Calculated properties

With r2SCAN meta-GGA, we obtain for AgBaS₂ (space group Cmcm) an electronic density of states near the Fermi level (within about 0.4 eV) of 0.382 states/eV per atom.
With rev-vdW-DF2, we obtain for 3R-TaSe₂ an electronic density of states near the Fermi level (within about 0.4 eV) of 0.664 states/eV per atom.
With r2SCAN meta-GGA, we obtain for Pt₄Ta₄SiGe₃ (space group Pm) an electronic density of states near the Fermi level (within about 0.4 eV) of 0.457 states/eV per atom.
With HSE06 hybrid DFT, we obtain for Ru₂Mn₂ScLuSi₂Ge₂ (space group P2) (2:2 superlattice) an electronic density of states near the Fermi level (within about 0.4 eV) of 0.297 states/eV per atom, an electron spin polarization in an energy window around E_F of 2.16 % and a highest spin moment of any atom of 3.715 Bohr magnetons.
Calculations on Pd₂CaGeSi (space group I4mm) with optB88-vdW yield an electronic density of states near the Fermi level (within about 0.4 eV) of 0.521 states/eV per atom.
Calculations on RhMnAu₂S₄ (space group P2/c) (2:2 superlattice) with optPBE-vdW yield an electronic density of states near the Fermi level (within about 0.4 eV) of 0.420 states/eV per atom, an electron spin polarization in an energy window around E_F of -71.65 % and a highest spin moment of any atom of 1.932 Bohr magnetons.
With MVS, we obtain for Rh₂HfAsP (space group P3m1) (1:1 superlattice) an electronic density of states near the Fermi level (within about 0.4 eV) of 0.495 states/eV per atom.
With DFT (PBEsol), we obtain for HfCaSb₂ (space group R-3m) an electronic density of states near the Fermi level (within about 0.4 eV) of 0.261 states/eV per atom.